- Rb4AsCl [#141]: r²SCAN+rVV10 shifted to the HSE06 gap calculated optical absorption onset relative to Eg 0.20 eV, direct absorption edge (α = 10 μm⁻¹) 1.71 eV, direct-transition absorption coefficient α(589 nm) 22 per μm, photovoltaic efficiency limit of a 0.5 μm film from direct optical transitions 14.6 %
- Ba4Sb4Se11 [Pnnm]: r²SCAN+rVV10 shifted to the HSE06 gap calculated optical absorption onset relative to Eg 0.03 eV, direct absorption edge (α = 10 μm⁻¹) 1.85 eV, direct-transition absorption coefficient α(589 nm) 17 per μm, photovoltaic efficiency limit of a 0.5 μm film from direct optical transitions 28.1 %
- Mg2InMoO6 [#1]: r²SCAN+U shifted to the HSE06 gap calculated optical absorption onset relative to Eg 0.24 eV, direct absorption edge (α = 10 μm⁻¹) 3.70 eV, direct-transition absorption coefficient α(589 nm) 8.0 per μm, photovoltaic efficiency limit of a 0.5 μm film from direct optical transitions 14.8 %
- CsLaZnTe3 [#63]: r²SCAN+rVV10 shifted to the HSE06 gap calculated optical absorption onset relative to Eg 0.23 eV, direct absorption edge (α = 10 μm⁻¹) 2.92 eV, direct-transition absorption coefficient α(589 nm) 0.00 per μm, photovoltaic efficiency limit of a 0.5 μm film from direct optical transitions 11.5 %
- Fr2AgCl4 [#123]: r²SCAN+rVV10 shifted to the HSE06 gap calculated optical absorption onset relative to Eg 0.02 eV, direct absorption edge (α = 10 μm⁻¹) 1.73 eV, direct-transition absorption coefficient α(589 nm) 0.00 per μm, photovoltaic efficiency limit of a 0.5 μm film from direct optical transitions 6.9 %
- TiS2 [#87]: r²SCAN shifted to the HSE06 gap calculated optical absorption onset relative to Eg 0.15 eV, direct absorption edge (α = 10 μm⁻¹) 1.49 eV, direct-transition absorption coefficient α(589 nm) 36 per μm, photovoltaic efficiency limit of a 0.5 μm film from direct optical transitions 27.7 %
- Li2NpSe3 [#65]: r²SCAN shifted to the HSE06 gap calculated optical absorption onset relative to Eg 0.28 eV, direct absorption edge (α = 10 μm⁻¹) 2.54 eV, direct-transition absorption coefficient α(589 nm) 3.2 per μm, photovoltaic efficiency limit of a 0.5 μm film from direct optical transitions 21.0 %
- C13H10Cl2N2PdS [#2]: r²SCAN+rVV10 shifted to the HSE06 gap calculated optical absorption onset relative to Eg 0.04 eV, direct absorption edge (α = 10 μm⁻¹) 2.54 eV, direct-transition absorption coefficient α(589 nm) 0.00 per μm, photovoltaic efficiency limit of a 0.5 μm film from direct optical transitions 15.4 %
- B2AsP [#115]: r²SCAN shifted to the HSE06 gap calculated optical absorption onset relative to Eg 1.68 eV, direct absorption edge (α = 10 μm⁻¹) 4.15 eV, direct-transition absorption coefficient α(589 nm) 0.12 per μm, photovoltaic efficiency limit of a 0.5 μm film from direct optical transitions 6.4 %
- HgZnCoF6 [#163]: r²SCAN+U shifted to the HSE06 gap calculated optical absorption onset relative to Eg 1.21 eV, direct absorption edge (α = 10 μm⁻¹) 4.99 eV, direct-transition absorption coefficient α(589 nm) 0.00 per μm, photovoltaic efficiency limit of a 0.5 μm film from direct optical transitions 2.6 %
- Tl2SnI4 [#65]: r²SCAN shifted to the HSE06 gap + spin-orbit coupling calculated optical absorption onset relative to Eg 0.42 eV, direct absorption edge (α = 10 μm⁻¹) 3.02 eV, direct-transition absorption coefficient α(589 nm) 0.00 per μm, photovoltaic efficiency limit of a 0.5 μm film from direct optical transitions 11.5 %
- Ag2HgCl4 [#121]: r²SCAN+rVV10 shifted to the HSE06 gap calculated optical absorption onset relative to Eg 0.02 eV, direct absorption edge (α = 10 μm⁻¹) 3.88 eV, direct-transition absorption coefficient α(589 nm) 0.00 per μm, photovoltaic efficiency limit of a 0.5 μm film from direct optical transitions 11.0 %
- KRhH2F8 [#2]: r²SCAN+rVV10 shifted to the HSE06 gap calculated optical absorption onset relative to Eg 0.94 eV, direct absorption edge (α = 10 μm⁻¹) 3.14 eV, direct-transition absorption coefficient α(589 nm) 0.00 per μm, photovoltaic efficiency limit of a 0.5 μm film from direct optical transitions 4.9 %
- K3LiZr3S8 [#166]: r²SCAN shifted to the HSE06 gap calculated optical absorption onset relative to Eg 0.12 eV, direct absorption edge (α = 10 μm⁻¹) 3.03 eV, direct-transition absorption coefficient α(589 nm) 7.1 per μm, photovoltaic efficiency limit of a 0.5 μm film from direct optical transitions 22.4 %
- LiBiSe2 [#166]: r²SCAN shifted to the HSE06 gap + spin-orbit coupling calculated optical absorption onset relative to Eg 0.13 eV, direct absorption edge (α = 10 μm⁻¹) 1.72 eV, direct-transition absorption coefficient α(589 nm) 19 per μm, photovoltaic efficiency limit of a 0.5 μm film from direct optical transitions 25.4 %
- Sn4SiS6 [#9]: r²SCAN+rVV10 shifted to the HSE06 gap calculated optical absorption onset relative to Eg 0.06 eV, direct absorption edge (α = 10 μm⁻¹) 2.34 eV, direct-transition absorption coefficient α(589 nm) 6.1 per μm, photovoltaic efficiency limit of a 0.5 μm film from direct optical transitions 22.5 %
- MnGeO2 [P21]: r²SCAN+U+rVV10 shifted to the HSE06 gap calculated optical absorption onset relative to Eg 0.37 eV, direct absorption edge (α = 10 μm⁻¹) 2.76 eV, direct-transition absorption coefficient α(589 nm) 0.00 per μm, photovoltaic efficiency limit of a 0.5 μm film from direct optical transitions 7.6 %
- Cs4As3 [Cmcm]: r²SCAN+rVV10 shifted to the HSE06 gap calculated optical absorption onset relative to Eg 0.04 eV, direct absorption edge (α = 10 μm⁻¹) 0.86 eV, direct-transition absorption coefficient α(589 nm) 6.8 per μm, photovoltaic efficiency limit of a 0.5 μm film from direct optical transitions 22.1 %
- MnSbO4 [#30]: r²SCAN+U shifted to the HSE06 gap calculated optical absorption onset relative to Eg 0.42 eV, direct absorption edge (α = 10 μm⁻¹) 3.08 eV, direct-transition absorption coefficient α(589 nm) 0.30 per μm, photovoltaic efficiency limit of a 0.5 μm film from direct optical transitions 17.0 %
- Fe3O2F2 [Pmma]: r²SCAN+U shifted to the HSE06 gap calculated optical absorption onset relative to Eg 0.90 eV, direct absorption edge (α = 10 μm⁻¹) 4.57 eV, direct-transition absorption coefficient α(589 nm) 0.00 per μm, photovoltaic efficiency limit of a 0.5 μm film from direct optical transitions 7.6 %
- Ra2PuN3 [#63]: r²SCAN shifted to the HSE06 gap calculated optical absorption onset relative to Eg 0.27 eV, direct absorption edge (α = 10 μm⁻¹) 1.46 eV, direct-transition absorption coefficient α(589 nm) 10 per μm, photovoltaic efficiency limit of a 0.5 μm film from direct optical transitions 23.8 %
- MgHfNi2Bi2 [#122]: r²SCAN shifted to the HSE06 gap + spin-orbit coupling calculated optical absorption onset relative to Eg 0.20 eV, direct absorption edge (α = 10 μm⁻¹) 0.87 eV, direct-transition absorption coefficient α(589 nm) 42 per μm, photovoltaic efficiency limit of a 0.5 μm film from direct optical transitions 2.7 %
- Li3YAc2Se6 [#12]: r²SCAN+rVV10 shifted to the HSE06 gap calculated optical absorption onset relative to Eg 0.36 eV, direct absorption edge (α = 10 μm⁻¹) 3.27 eV, direct-transition absorption coefficient α(589 nm) 0.00 per μm, photovoltaic efficiency limit of a 0.5 μm film from direct optical transitions 7.5 %
- Na2BiAtO6 [P21/c]: r²SCAN shifted to the HSE06 gap calculated optical absorption onset relative to Eg 0.76 eV, direct absorption edge (α = 10 μm⁻¹) 1.90 eV, direct-transition absorption coefficient α(589 nm) 33 per μm, photovoltaic efficiency limit of a 0.5 μm film from direct optical transitions 13.2 %
- YAgCr2O8 [#82]: r²SCAN shifted to the HSE06 gap calculated optical absorption onset relative to Eg 0.20 eV, direct absorption edge (α = 10 μm⁻¹) 2.83 eV, direct-transition absorption coefficient α(589 nm) 0.00 per μm, photovoltaic efficiency limit of a 0.5 μm film from direct optical transitions 8.6 %
- CsCrI3 [#60]: r²SCAN+U+rVV10 shifted to the HSE06 gap calculated optical absorption onset relative to Eg 0.04 eV, direct absorption edge (α = 10 μm⁻¹) 2.45 eV, direct-transition absorption coefficient α(589 nm) 0.00 per μm, photovoltaic efficiency limit of a 0.5 μm film from direct optical transitions 8.6 %
- Cs3YNp2Se6 [#12]: r²SCAN+rVV10 shifted to the HSE06 gap calculated optical absorption onset relative to Eg 0.27 eV, direct absorption edge (α = 10 μm⁻¹) 2.30 eV, direct-transition absorption coefficient α(589 nm) 5.9 per μm, photovoltaic efficiency limit of a 0.5 μm film from direct optical transitions 21.7 %
- Cs2RbPb2Cl7 [#139]: r²SCAN shifted to the HSE06 gap + spin-orbit coupling calculated optical absorption onset relative to Eg 0.00 eV, direct absorption edge (α = 10 μm⁻¹) 3.50 eV, direct-transition absorption coefficient α(589 nm) 0.00 per μm, photovoltaic efficiency limit of a 0.5 μm film from direct optical transitions 18.9 %
- HgPuH2Cl8 [#2]: r²SCAN+rVV10 shifted to the HSE06 gap calculated optical absorption onset relative to Eg 0.42 eV, direct absorption edge (α = 10 μm⁻¹) 4.60 eV, direct-transition absorption coefficient α(589 nm) 0.00 per μm, photovoltaic efficiency limit of a 0.5 μm film from direct optical transitions 6.6 %
- AgPH2Se2 [C2/m]: r²SCAN+rVV10 shifted to the HSE06 gap calculated optical absorption onset relative to Eg 0.56 eV, direct absorption edge (α = 10 μm⁻¹) 3.24 eV, direct-transition absorption coefficient α(589 nm) 0.00 per μm, photovoltaic efficiency limit of a 0.5 μm film from direct optical transitions 10.1 %
- Cs3NaAg2Bi2 [Pm]: r²SCAN shifted to the HSE06 gap + spin-orbit coupling calculated optical absorption onset relative to Eg 0.35 eV, direct absorption edge (α = 10 μm⁻¹) 1.68 eV, direct-transition absorption coefficient α(589 nm) 33 per μm, photovoltaic efficiency limit of a 0.5 μm film from direct optical transitions 22.0 %
- AgAuAl2O4 [P-6m2]: r²SCAN shifted to the HSE06 gap calculated optical absorption onset relative to Eg 1.22 eV, direct absorption edge (α = 10 μm⁻¹) 2.92 eV, direct-transition absorption coefficient α(589 nm) 0.00 per μm, photovoltaic efficiency limit of a 0.5 μm film from direct optical transitions 4.1 %